First-principles data

Task: estimate the HSE06-D3(BJ)//r2SCAN+rVV10 result for the reaction O-SiMe3* + Hf(NEtMe)4 → O-Hf(NEtMe)3* + SiMe3(NEtMe) (inhibitor's displacement; following O-H* + SiMe3(NMe2) → O-SiMe3* + HNMe2; the grafted Si is bonded to one O of the surface) on OH-terminated α-cristobalite SiO$_{2}$(101), 4.9 single SiOH/nm² (surface cell area 1.63 nm²) (remark: not checked against measurements; a higher saddle may lie on the way; includes a rearrangement after desorption).
Answer: overall barrier (largest rise from any state to a later one, desorption included) 2.55 eV